First-principles data

TiSnO₄ [Cmmm, No. 65] (spin polarisation off) was studied in r²SCAN+U+rVV10, where its density equals 5.70 g/cm³.